Computed values

When orthorhombic In2Ga3P3S3 (space group Pmm2, No. 25) is calculated with GGA-PBEsol, the lowest optical phonon at the zone centre (negative if imaginary) is 23.75 cm⁻¹. When monoclinic HgCN2 (space group P21/c, No. 14) (+1.2% [001] uniaxial strain) is calculated with rVV10, the lowest optical phonon at the zone centre (negative if imaginary) is 32.24 cm⁻¹. We ran r²SCAN on tetragonal ZnAlBO4 (space group I-4, No. 82) (-0.8% biaxial strain parallel to (001)) (remark: without LO-TO splitting) and found that its highest zone-center phonon is 937 cm-1. We ran HSE on CdPb5S2Se4 (space group P1) and found that its calculated smallest direct gap is 0.988 eV. We ran PET-OMat-S (machine-learned potential) on NbSbO5 (space group P4/n) (remark: without LO-TO splitting) and found that its highest zone-center phonon is 874 cm-1. When MgCu2GeTe2Se2 (space group Fmm2) is calculated with GGA-PBEsol, the transverse speed of sound in a polycrystal is 1.982 km/s and the elastic Debye temperature is 226.7 K. We ran r²SCAN on BaGeP2S8 (space group C2/m) and found that its density of states within about 0.4 eV of the Fermi level is 0.144 states/eV per atom. When orthorhombic Sr2CdPSb (space group Cmc21, No. 36) is calculated with PET-OMat-S (machine-learned potential), the volume is 31 Å³/atom. When HfNb3Sn2 (space group Amm2) is calculated with optB86b-vdW (remark: doubtful: it includes the strain energy of another functional's geometry), the formation energy is -0.2 eV/atom. When orthorhombic Sc3SeP2 (space group Immm, No. 71) is calculated with WC, the formation energy is -1.7 eV/atom. When trigonal Mg2CdHgTe4 (space group P3m1, No. 156) (-2% biaxial strain parallel to (0001)) is calculated with SevenNet-l3i5+D3(BJ) (machine-learned potential), the lowest optical phonon at the zone centre (negative if imaginary) is 16.35 cm⁻¹. When cubic Ba2P (space group Fm-3m, No. 225) is calculated with DFT-LDA, the density of states within about 0.2 eV of the Fermi level is 0.888 states/eV per atom, the mean Fermi velocity is 3.198 10⁵ m/s, the shear modulus (Hill average) is 8.91 GPa, the Young's modulus (Hill average) is 24.64 GPa, the elastic constant C11 is 61.96 GPa and the elastic constant C12 is 21.69 GPa. We ran r²SCAN on tetragonal TbRu2B2 (space group I4/mmm, No. 139) (-1.5% strain along [110], no Poisson relaxation) (remark: without LO-TO splitting) and found that its highest zone-center phonon is 583 cm-1. We ran optB88-vdW on monoclinic Ag2H6As2IBr (space group Pm, No. 6) and found that its volume is 19 Å³/atom. We ran PET-MAD-S 1.6 (machine-learned potential) on SrLaAuIn (space group F-43m) and found that its bulk modulus is 50 GPa. When RhNiP (space group F-43m) (on the lattice of CuNiP) is calculated with WC, the magnetic moment is 0.0 μB/atom. When orthorhombic SnSiGe2 (space group Fmm2, No. 42) is calculated with r²SCAN, the lattice constant a is 4.132 Å, the lattice constant b is 9.914 Å, the lattice constant c is 10.29 Å, the density is 4.604 g/cm³, the mean distance to the nearest neighbour is 2.463 Å and the shortest distance from Si to its first shell of neighbours is 2.428 Å. When MgScNi (space group Cmcm) is calculated with mBEEF, the density of states within about 0.2 eV of the Fermi level is 0.692 states/eV per atom. When tetragonal In4NP2As (space group P-4m2, No. 115) is calculated with GGA-PBEsol (remark: without LO-TO splitting), the highest zone-center phonon is 393 cm-1. When trigonal V2SSe2Te (space group P3m1, No. 156) is calculated with PBEsol+DMFT, the calculated band gap is 0.0 eV. We ran GGA-PBEsol on LN-type ZnSnO3 (+3% biaxial strain parallel to (11-20)) and found that its energy relative to the unstrained cell is 16.80 meV/atom and its mean in-plane stress, positive in tension is 7.634 GPa. When orthorhombic BeSiP2 (space group Pna21, No. 33) is calculated with r²SCAN, the lowest optical phonon at the zone centre (negative if imaginary) is 138.1 cm⁻¹. When CoMn (space group Pm-3m) is calculated with PBEsol+DMFT, the largest lasting moment of a d shell in the paramagnet is 3.246 μB and the largest instantaneous moment of a d shell is 3.474 μB. When monoclinic SnTi2Se6 (space group C2/m, No. 12) is calculated with rVV10, the formation energy is -0.8 eV/atom. When MgBeZn2Te4 (space group R3m) (-2.4% biaxial strain in the (10-10) plane) is calculated with r²SCAN+D4, the volume is 27 Å³/atom. We ran RS-DDH on trigonal RbMgSbI6 (space group P312, No. 149) and found that its calculated smallest direct gap is 3.821 eV. When Na4In2PSb (space group Amm2) is calculated with GGA-PBEsol (remark: without LO-TO splitting), the highest zone-center phonon is 211 cm-1. When tetragonal SbTe (space group I4/mmm, No. 139) is calculated with rVV10, the volume is 33 Å³/atom. When rhombohedral HfSn3S6Se2 (space group R-3m, No. 166) is calculated with GGA-PBEsol, the formation energy is -0.7 eV/atom. When trigonal HfSn2SSe5 (space group P3m1, No. 156) is calculated with rVV10, the formation energy is -0.7 eV/atom. When WC-type ZrTe (+2.4% (10-10) biaxial strain, out-of-plane dimension fixed) is calculated with GGA-PBEsol, the calculated band gap is 0.0 eV. When triclinic Ra3Sr3S2O4 (space group P-1, No. 2) is calculated with HSE, the calculated band gap is 3.3 eV.